DFT results

[HSE06] O_N at an interfacial N dangling bond with Si2Ga back-bonds in Si3N4 on the polar faces of Al0.25Ga0.75N, within amorphous Si3N4, 1.1 Å from interface 1 (Al0.25Ga0.75N (0001), metal face, against Si3N4) (remark: one site in one model; shallow levels aren't counted): equilibrium defect charge state across the full band gap of Al0.25Ga0.75N = 0.00 e
[r2SCAN] an N dangling bond (backed by three Ga) with Se in place of the N near the interface of Al2O3 on Al0.25Ga0.75N(0001), 1.2 Å into the Al0.25Ga0.75N from interface 2, the N face, (000-1), of Al0.25Ga0.75N against Al2O3 (remark: one site in one model; shallow levels aren't counted): equilibrium defect charge state across the full band gap of Al0.25Ga0.75N = 0.00 e